formula  space group  system  theory  remark  result
Sm5Zn4In  P4/mmm  (110) face  r2SCAN  on (110), N next to Sm, H to Sm and Zn  r2SCAN activation energy for dissociation of adsorbed NH3 0.98 eV; kinetic barrier to dissociative adsorption of NH3 gas with the r2SCAN meta-GGA 0.04 eV; EFS(NH3 dissociation, adjacent fragments, r²SCAN) -1.63 eV; ETS(NH3 dissociation, r²SCAN) 0.043 eV
Ba3Sn4Bi  I4/mcm  -  r2SCAN+rVV10  -  G 19 GPa; modulus of elasticity 47 GPa
RbZnAuS2  Cmme  -  G0W0 with spin-orbit coupling  -  calculated band gap 2.97 eV
Hg4BeSe5  I-4  Be interstitial (Be_i)  the study of a defect (r2SCAN+rVV10, against HSE06's band edges)  -  energy of formation of the defect with the Fermi energy at the gap centre, in the growth limit that favours it 0.67 eV; midgap interstitial formation energy E_form relative to the elemental phase -0.71 eV
Cd3V2O8  P2_1  -  r2SCAN  -  G 31 GPa; modulus of elasticity 85 GPa
TaPd12Sn3  P4/mmm  (001) surface  RPBE  -  E_surf 1.05 J m-2
Na15Pb4  I-43d  (110) surface  r2SCAN  on the second side of (110), N next to Na, H to Pb  EFS(NH3 dissociation, adjacent fragments, r²SCAN) -0.41 eV
Li2OsO4  P-1  -  r2SCAN+rVV10  -  bulk modulus B0 84 GPa
CdCN2  R-3m  -  r2SCAN  -  crystal elongation from the Wulff construction 1.675; Wulff shape flatness 1; proportion of the equilibrium particle surface occupied by the dominant facet type 100 %; weighted surface energy γ̄ (Wulff shape) 0.41 J m-2; 5 nm particle formation energy 0.032 eV atom⁻¹; Wulff shape sphericity Ψ 0.77
Ca12ZrTi11(BO3)24  P-1  -  HSE06  -  calculated band gap 4.91 eV
Ta2Ru3  I4/mmm  -  r2SCAN  -  V/N 15.6 Å³ per atom
Cu3SnP7  P2_1/m  -  HSE06  -  calculated band gap 1.15 eV